Q: What does r²SCAN+rVV10 give for the band of the umbrella of CH3 bonded to Si (3 modes per cell) at the reacting site after the step SiMe3(NMe2) → SiMe3* + NMe2* on GaAs(110) (bare) (cell area 1.4 nm²) (remark: the product may have lower forms)?
A: The harmonic wavenumber (intensity-weighted mean) is 1240 cm-1 and the harmonic wavenumber with D in place of H is 982 cm-1.

Q: What does r2SCAN meta-GGA give for an aluminum–beryllium defect pair (Al_Ga–Beᵢ) in GaN (charge +2, Cs symmetry, local vibrational mode: the 4th highest of 10 found about its light atoms, mostly of atoms other than the defect's Be and Al) (remark: further local modes may be missing; may lie within the host's longitudinal optical band)?
A: The harmonic wavenumber is 752 cm-1.

Q: What does r²SCAN+rVV10 give for the band of the Si-O stretch of OH bonded to Si (one mode per cell) at the reacting site after the step Zr-O-H* + Hf(NMe2)4 → Zr-O-Hf(NMe2)3* + HNMe2 (earlier: ZrCl4 binds at O-H and loses Cl as HCl, then H2O replaces the grafted group's Cl with OH, releasing HCl (three times)) on α-cristobalite SiO₂(101) slab bearing 4.9 single silanols (≡Si-OH) per square nanometer of surface (cell area 1.6 nm²) (remark: such values missed their lab check in r2SCAN+rVV10; the product may have lower forms)?
A: The harmonic wavenumber is 992 cm-1 and the harmonic wavenumber with D in place of H is 986 cm-1.

Q: What does r²SCAN+rVV10 give for the band of the torsion of SH bonded to Zn (mixed with the torsion of SH2 bonded to Zn; one mode per cell) at the reacting site before the step S-H* + HfCl4 → S-HfCl3* + HCl on zinc-blende ZnS(110), with one H2S for each top Zn, a third of them split into SH and H (1.2 nm² cell) (remark: less sure, as it couples to atoms that were held)?
A: The harmonic wavenumber is 435 cm-1 and the harmonic wavenumber with D in place of H is 317 cm-1.

Q: What does r²SCAN+rVV10 give for a gain peak (mostly the symmetric Si-H stretch of SiH3 bonded to Ge) in the infrared difference spectrum (after less before, reacting groups only, field normal to the surface, 20 cm-1 line width) of the step Si2H6(g) → SiH3* + SiH3* (at two bonded surface atoms (bare Si and bare Ge)) on (110)-oriented silicon with hydrogen surface termination outside the reaction site (cell area 1.3 nm²) (remark: the product may have lower forms)?
A: The harmonic wavenumber is 2197 cm-1.

Q: What does PBEsol at r²SCAN's lattice give for an aluminum–vacancy defect pair (Al_Si–Va_C) in 4H-SiC (4H polytype, charge -2, Cs symmetry, local vibrational mode: the 3rd highest of 3, mostly of atoms other than the defect's Al, in a phonon gap) (remark: its lab check passed, but had no case like this)?
A: The harmonic wavenumber is 658 cm-1.

Q: What does rev-vdW-DF2 give for the band of the bend of OH bonded to two Al (the 2nd highest in wavenumber of 3 such; one mode per cell) at the reacting site after the step O-H* + O-Hf(OH)3* → (O)2Hf(OH)2* + H2O (earlier: HfCl4 binds at O-H and loses Cl as HCl, then H2O replaces the grafted group's Cl with OH, releasing HCl (three times)) on hydroxylated α-Al2O3(0001), with 15.3 bridging OH per nm² (1.4 nm² cell) (remark: such values missed their lab check in r2SCAN+rVV10; the product may have lower forms)?
A: The harmonic wavenumber is 924 cm-1.

Q: What does rev-vdW-DF2 give for the band of the antisymmetric deformation of CH3 bonded to C (2 modes per cell) at the reacting site after the step Ge-H* + Hf(NEtMe)4 → Ge-NEtMe* + HfH(NEtMe)3 on 2×1-reconstructed (100) face of germanium with one hydrogen atom chemisorbed on every dimer atom (cell area 1.3 nm²) (remark: the product may have lower forms)?
A: The harmonic wavenumber (intensity-weighted mean) is 1443 cm-1.

Task: estimate the r2SCAN meta-GGA result for a tungsten–oxygen defect pair (W_Hf–Oᵢ) in HfZrO₄ (space group Pc) (polar orthorhombic phase, Hf and Zr in alternate (001) planes, charge +2, at a 3-fold site of O, C1 symmetry, local vibrational mode: the only one, mainly a stretch of O-O) (remark: its lab check passed, but had no case like this).
Answer: harmonic wavenumber 960 cm-1, harmonic wavenumber (¹⁸O in place of ¹⁶O at the defect's O) 939 cm-1 and harmonic wavenumber (¹⁸O in place of ¹⁶O at an O 1.44 Å from the defect's O) 930 cm-1

Task: estimate the DFT (PBEsol) result for the band of the Mo-O stretch of O bonded to Hf and Mo (one mode per cell) at the reacting site after the step O-H* + O-MoO2Cl* → (O)2MoO2* + HCl (earlier: MoO2Cl2 binds at O-H and loses Cl as HCl) on hydroxylated monoclinic HfO2(001), with 7.6 bridging OH per nm² (1.1 nm² cell) (remark: such values missed their lab check in r2SCAN+rVV10; the product may have lower forms).
Answer: harmonic wavenumber 812 cm-1

Q: What does r2SCAN meta-GGA give for a carbon–vacancy defect pair (C_As–Va_As) in AlAs (charge +2, Cs symmetry, local vibrational mode: the 3rd highest of 8, mainly a stretch of Al-C) (remark: the structure may be metastable in r2SCAN)?
A: The harmonic wavenumber is 574 cm-1, the harmonic wavenumber (64-site cell, one k-point) is 567 cm-1 and the harmonic wavenumber (¹³C in place of ¹²C at the defect's C) is 556 cm-1.

Task: estimate the HSE06 hybrid DFT result for a carbon–rhenium defect pair (C_S–Re_Mo) in molybdenite (MoS₂) (space group P6₃/mmc) (2H polytype, at the measured lattice, charge +1, Cs symmetry, local vibrational mode: the 3rd highest of 3).
Answer: harmonic wavenumber 612 cm-1

Q: What does r²SCAN+rVV10 give for the band of the antisymmetric Si-C stretch of CH3 bonded to Si (mixed with the rock of CH3 bonded to Si; one mode per cell) at the reacting site after the step SiMe3(NMe2) → SiMe3* + NMe2* on InP(110) (bare) (cell area 1.5 nm²) (remark: the product may have lower forms)?
A: The harmonic wavenumber is 689 cm-1 and the harmonic wavenumber with D in place of H is 549 cm-1.

Task: estimate the rev-vdW-DF2 result for the band of the symmetric Si-C stretch of CH3 bonded to Si (one mode per cell) at the reacting site after the step O-H* + SiMe3(NMe2) → O-SiMe3* + HNMe2 on hydroxylated (001) surface of monoclinic ZrO₂ with 7.5 bridging OH groups per nm² (cell area 1.1 nm²) (remark: such values missed their lab check in r2SCAN+rVV10; the product may have lower forms).
Answer: harmonic wavenumber 602 cm-1

Q: What does RPBE at r²SCAN's lattice give for a vacancy–hydrogen defect pair (Va_N–Hᵢ) in AlN (charge -2, Cs symmetry, local vibrational mode: the 2nd highest of 3)?
A: The harmonic wavenumber is 1418 cm-1.

Q: What does rev-vdW-DF2 give for the band of the antisymmetric N-B stretch of BH2 bonded to B and N (2 modes per cell) at the reacting site after the step N-H* + B2H6 → N-B2H5* + H2 on β-Si₃N₄(0001) (NH₂: 6.0 nm⁻², NH: 6.0 nm⁻²) (cell area 1.5 nm²) (remark: such values missed their lab check in r2SCAN+rVV10; the product may have lower forms)?
A: The harmonic wavenumber (intensity-weighted mean) is 720 cm-1.

Q: What does RPBE at r²SCAN's lattice give for N on O's site next to Zr on In's site in bixbyite In2O3 (space group Ia-3) (charge 0, C1 symmetry, local vibrational mode: the only one) (remark: its lab check passed, but had no case like this)?
A: The harmonic wavenumber is 707 cm-1.

Q: What does r²SCAN+rVV10 give for a gain peak (mostly the antisymmetric C-H stretch of CH3 bonded to C) in the infrared difference spectrum (after less before, reacting groups only, field normal to the surface, 20 cm-1 line width) of the step SiH3(NiPr2) → SiH3* + NiPr2* on bare Mo(110) surface (cell area 1.1 nm²) (remark: such values missed their lab check in r2SCAN+rVV10; the product may have lower forms)?
A: The harmonic wavenumber is 3112 cm-1.

Task: estimate the rev-vdW-DF2 result for the band of the bend of OH bonded to Ga and In (the higher in wavenumber of 2 such; one mode per cell) at the reacting site after the step O-MoO2Cl* + H2O → O-MoO2(OH)* + HCl (earlier: MoO2Cl2 binds at O-H and loses Cl as HCl) on amorphous InGaZnO4 with 6.9 OH per nm² (1.2 nm² cell) (remark: such values missed their lab check in r2SCAN+rVV10; one small patch, and a learned potential made the glass; the product may have lower forms).
Answer: harmonic wavenumber 1054 cm-1

Q: What does HSE06 at r²SCAN's lattice give for silicon substituting for lanthanum (Si_La) in hexagonal La₂O₃ (space group P3̄m1) (charge +1, nearly C3v symmetry, local vibrational mode: the 2nd highest of 3, mostly of atoms other than the defect's Si) (remark: its lab check passed, but had no case like this)?
A: The harmonic wavenumber is 811 cm-1.

Q: What does rev-vdW-DF2 give for the band of the antisymmetric Si-C stretch of CH3 bonded to Si (mixed with the rock of CH3 bonded to Si; 2 modes per cell) at the reacting site after the step O-H* + SiMe3(NMe2) → O-SiMe3* + HNMe2 on hydroxylated bixbyite-type Y₂O₃(111) (3.1 bridging OH nm⁻²) (cell area 1.9 nm²) (remark: such values missed their lab check in r2SCAN+rVV10; the product may have lower forms)?
A: The harmonic wavenumber (intensity-weighted mean) is 653 cm-1.

Q: What does PBEsol at r²SCAN's lattice give for a nitrogen–nitrogen defect pair (N_O–N_O) in MgO (charge +3, C2v symmetry, local vibrational mode: the 2nd highest of 2, an asymmetric Mg-N-Mg stretch) (remark: its lab check passed, but had no case like this)?
A: The harmonic wavenumber is 767 cm-1.